Compound  Space group  Functional  Remark  Result
T2-MgAl2C2  P-3m1  PET-OMAD-S (machine-learned potential)  without LO-TO splitting  highest optical phonon frequency at Γ 642 cm-1
cubic CuZn₂As  Fm-3m  hybrid DFT (HSE06)  -  heat of formation 0.19 eV atom⁻¹
LiCo2GaO4  I-42m  DFT (r2SCAN)  -  volume per atom 11.2 A^3/atom
tetragonal TiTa₃Zr₄Ge₄  I-42m  AM05  -  heat of formation -0.71 eV atom⁻¹